Calculations on the Σ21 (541)[-111] symmetric tilt grain boundary in fcc Ir with LAK + Landauer transport (remark: the same calculation in r2SCAN missed its lab check) yield a specific resistance of 0.463 fΩ m², a mean electron reflectivity of 47.9 % and a Landauer conductance per unit area of 1.034 ×10¹⁵ S/m². Calculations on the Σ3 (22-1)/(001)[1-10] asymmetric tilt grain boundary in rock-salt ZrN with PBEsol + Landauer transport (remark: the same calculation in r2SCAN missed its lab check on pure metals' clean boundaries; a lower structure may exist) yield a specific resistance of 1.95 fΩ m², a mean electron reflection probability for incidence from the (22$\bar{1}$) grain of 69.7 %, a mean electron reflection probability for incidence from the (001) grain of 66.7 % and a Landauer conductance per unit area of 0.3501 ×10¹⁵ S/m².